[DFT (PBEsol)] 4H-SiC, v_Si-Ge_Si pair, at the lowest point of the migration energy curve (remark: a rival form or path lies close; the pair may not be bound; the supercell may bias an open shell's anisotropy; not checked against measurements): lowest principal elastic dipole moment at charge -2 and E_F = E_v (positive sign: defect expands the lattice) = 3.5 eV, elastic dipole P_mid (intermediate eigenvalue, positive for outward expansion of the crystal), charge -2, E_F = VBM = 4.7 eV, elastic dipole tensor, max. principal value (q = -2, E_F at VBM, > 0 for expansion) = 15.9 eV